Simulation summary

aqueous Si(OH)₃-OSi(OSiH₃)₃ + HF reaction (Si–O cleavage, SiO₂ cluster model), 3 further explicit waters, etchant at 1 mol/L, associative path / ωB97M-V/SMD//B3LYP-D4 (remark: this method missed its lab check) / Gibbs energy change ΔG for forming the prereaction complex from the separated reactants at 25 °C 24.2 kJ mol⁻¹ / free energy of activation from the separated reactants to the first transition state at 25 °C (Si–F bond formation with 3 hydrogen transfers) 59.5 kJ mol⁻¹ / ΔG(INT1, adduct) at 25 °C relative to separated reactants 9.9 kJ mol⁻¹ / second-intermediate free energy referenced to the free reactants (adduct, 25 °C) 29.0 kJ mol⁻¹ / G_rel of the 3rd TS (Si–O bond scission with H transfer, T = 25 °C, zero at isolated reactants) 41.0 kJ mol⁻¹ / G(product complex) − G(separated reactants) at 25 °C 15.8 kJ mol⁻¹
Ge-Ge bond cleavage in Ge(GeH₃)₂(OH)-GeH₃ (a cluster model of germanium) by OH⁻ in aqueous solution, 3 further explicit waters, etchant at 1 mol/L, associative path / LC-ωPBE-D3(BJ)/SMD//B3LYP-D4 (remark: this method missed its lab check) / Gibbs energy change ΔG for forming the prereaction complex from the separated reactants at 25 °C 14.4 kJ mol⁻¹ / ΔG at 25 °C from the separated reactants to the first transition state (Ge–O bond formation with hydrogen transfer) 37.0 kJ mol⁻¹ / ΔG(INT1, adduct) at 25 °C relative to separated reactants 36.1 kJ mol⁻¹ / ΔG(TS2, Ge–Ge cleavage) vs. separated reactants at 25 °C 80.4 kJ mol⁻¹ / ΔG(IM2) relative to isolated reactants (bond cleaved, new group on central atom, T = 25 °C) 71.1 kJ mol⁻¹ / ΔG‡ for H transfer via TS3 measured from the separated reactants at 25 °C 94.0 kJ mol⁻¹
OH⁻-induced splitting of the Si–Si linkage in SiH₂(SiH₃)-SiH₃ (a molecular model of silicon) in water with N(CH₃)₄⁺ present, 3 further explicit waters, etchant at 1 mol/L, its parts already together, associative path / ωB97M-V/SMD//B3LYP-D4 (remark: this method missed its lab check) / Gibbs energy change ΔG for forming the prereaction complex from the separated reactants at 25 °C 30.3 kJ mol⁻¹ / Gibbs free energy change at 25 °C from the separated reactants to transition state 1 (Si-O bond-forming step) 45.8 kJ mol⁻¹ / ΔG(INT1, adduct) at 25 °C relative to separated reactants 27.1 kJ mol⁻¹ / ΔG(IM2) relative to isolated reactants (bond cleaved, new group on central atom, T = 25 °C) 31.2 kJ mol⁻¹ / G(product complex) − G(separated reactants) at 25 °C -72.1 kJ mol⁻¹
the aqueous oxidation of the Ge-H bond of Ge(GeH3)F2-H (a cluster model of germanium) by peracetic acid, 3 further explicit waters, etchant at 1 mol/L, one-step oxidation / ωB97M-V/SMD//B3LYP-D4 (remark: this method missed its lab check) / Gibbs energy change ΔG for forming the prereaction complex from the separated reactants at 25 °C 23.3 kJ mol⁻¹ / G(product complex) − G(separated reactants) at 25 °C -368.3 kJ mol⁻¹